First-principles data

crystal  case  method  remark  distance between the thorium solute and its closest iridium neighbor [Å]  net atomic charge of the Th solute (Bader) [e]  Voronoi cell volume of the Th solute [Å³]
Th at the Σ5 (310)[001] symmetric tilt grain boundary in fcc Ir  most stable site, one solute atom per 0.94 nm²  r²SCAN  -  2.84  1.91  19.0
Th at the coherent Ir(111)/Ru(0001) interface  most stable site, one solute atom per 0.77 nm², matched at 1:1 surface cells, rotated by 0°, Ru strained by 0.5% and 0.5%  r²SCAN  an idealized interface, with no sites tried inside the Ru  2.79  1.67  15.7